Simulation summary

compound & symmetry & system & theory & result \\
\hline
MnP-type PtGe & Pnma & +3% biaxial strain in the (001) plane, other dimensions held & HSE12s & D(E) averaged from about 0.2 eV below to about 0.2 eV above EF 0.206 states/eV per atom; strain energy 31.26 meV atom⁻¹; mean biaxial stress (tension positive) 9.451 GPa \\
Al2 Bi3 Ga3 P2 & R3m & - & r2SCAN+D4 & D(E) averaged from about 0.2 eV below to about 0.2 eV above EF 0.038 states/eV per atom \\